Calculations on an O vacancy (charge +2; 2.7 Å into the amorphous InGaZn4O7 from the interface; nearest its centre are Zn at 2.0 Å, Zn at 2.1 Å and O at 2.4 Å) in a stack of amorphous HfO2 on an amorphous InGaZn4O7 substrate with PBEsol on HSE06 geometries (remark: atoms' shifts narrowly missed their lab check; one small model of the interface; includes a wider rearrangement of the stack) yield an initial-state contribution to the defect-induced Zn 2p binding-energy shift of an atom 2.0 Å from the defect's center of 0.61 eV, an initial-state contribution to the defect-induced Zn 2p binding-energy shift of an atom 2.1 Å from the defect's center of 0.38 eV, an initial-state contribution to the defect-induced O 1s binding-energy shift ΔE_B of an individual atom 2.4 Å from the defect center (algebraically lower of 2 distinct shifts at that distance) of 0.26 eV, a defect-induced O 1s XPS binding energy shift in the initial-state approximation for the one atom of the higher-valued of 2 types located 2.4 Å from the center of the defect of 0.54 eV, an initial-state contribution to the defect-induced O 1s binding-energy shift of an atom 2.6 Å from the defect's center of 0.42 eV and an initial-state contribution to the defect-induced O 1s binding-energy shift of an atom 2.7 Å from the defect's center of 0.24 eV.
With PBEsol on HSE06 geometries, we obtain for an In vacancy with added 2 H (charge +1; 1.5 Å into the amorphous In3GaZn2O8 from the interface; nearest its centre are Zn at 1.3 Å, O at 1.3 Å and H at 1.6 Å) in a stack of amorphous Al2O3 on an amorphous In3GaZn2O8 substrate (remark: atoms' shifts narrowly missed their lab check; one small model of the interface; includes a wider rearrangement of the stack) an initial-state contribution to the defect-induced Zn 2p binding-energy shift of an atom 1.3 Å from the defect's center of 0.36 eV, an initial-state contribution to the defect-induced O 1s binding-energy shift of an atom 1.3 Å from the defect's center of 1.08 eV, an initial-state contribution to the defect-induced O 1s binding-energy shift of an atom 2.1 Å from the defect's center of -0.37 eV, an initial-state contribution to the defect-induced O 1s binding-energy shift of an atom 2.4 Å from the defect's center of 1.56 eV, an initial-state contribution to the defect-induced O 1s binding-energy shift ΔE_B of an individual atom 2.9 Å from the defect center (algebraically lower of 2 distinct shifts at that distance) of 1.19 eV and a defect-induced O 1s XPS binding energy shift in the initial-state approximation for the one atom of the higher-valued of 2 types located 2.9 Å from the center of the defect of 1.90 eV.